Calculated properties

a two-atom system of uncharged Mg and Rb in free space (lowest electronic state found, the interaction energy over the bare nuclei's repulsion) was studied in scalar-relativistic r²SCAN (remark: not checked against measurements), where its interatomic screening function at 1.8 Å separation equals 0.00212, its interatomic screening function at 2 Å separation equals 0.00145, its interatomic screening function at 2.2 Å separation equals 0.00103, its interatomic screening function at 2.4 Å separation equals 0.000740, its interatomic screening function at 2.6 Å separation equals 0.000537 and its interatomic screening function at 2.8 Å separation equals 0.000349.